{"formula": "(100) MnMg2Se3 surface", "sg": "Imm2, No. 44", "case": "slab thickness = 6.3 Å", "xc": "optPBE-vdW", "remark": "not the ground state; doubtful: it includes the strain energy of another functional's geometry", "surface energy [J/m2]": 0.59}